Calculated properties

* fluorinated monoclinic HfO2(-111), with 18.3 F per nm², ligand transfer F* + SiH4 → H* + SiH3F, which hands H to a top Hf atom (originally bonded to 5 F and 3 O), 1.31 nm² cell: r²SCAN+rVV10 (remark: the starting site has a lower form; the surface is metastable, as it has a lower form) hydrogen-hafnium distance in the transition-state geometry, for the bond that forms 1.92 Å, silicon-fluorine distance in the transition-state geometry, for the bond that forms 1.84 Å, silicon-hydrogen distance in the transition-state geometry, for the bond that breaks 1.68 Å, fluorine-hafnium distance in the transition-state geometry, for the bond that breaks 2.11 Å, lower bound on the magnitude of the transition-state imaginary frequency 207 cm^-1